Simulation summary

Cd5S2Se2Te (space group R3m) was studied in PET-OMat-S+D3(BJ) (machine-learned potential), where its volume per atom equals 28.4 Å³ per atom.